Computed values

Crystal, Space group, Theory, Remark, Formation energy referenced to the Fmm2 phases of HfTa₃Si₂ and HfTa₃Ge₂ [meV atom⁻¹]
ordered HfTa₃Si₁.₅Ge₀.₅, No. 5, r²SCAN-L, doubtful: it includes the strain energy of another functional's geometry, 0.890
Hf2Ta6SiGe3, C2, r²SCAN-L, doubtful: it includes the strain energy of another functional's geometry, 0.522